Simulation summary

formula	system	method	remark	forward H/D kinetic isotope effect at 125 °C	forward H/D kinetic isotope effect at 400 °C	KIE (kH/kD) of the reverse reaction at 125 °C	KIE (kH/kD) of the reverse reaction at 400 °C
near-interface O vacancy in Al2O3/Al0.25Ga0.75N(0001)	4.8 Å into the amorphous Al2O3 from interface 1, the Ga face, (0001), of Al0.25Ga0.75N against Al2O3, total charge +1, reaction: H in the O vacancy → the vacancy + H on a nearby anion	r2SCAN + harmonic transition-state theory	one path at one site in one model; only H's modes are counted; no tunnelling; not checked against measurements	2.0	1.7	4.2	2.5